Computed values

| Compound | Method | Remark | Density d [g cm⁻³] |
|---|---|---|---|
| amorphous Te-Sb-Ge (14 at.% Sb and 13 at.% Ge, balance Te) | r²SCAN+rVV10 | a learned potential made the glass | 5.73 |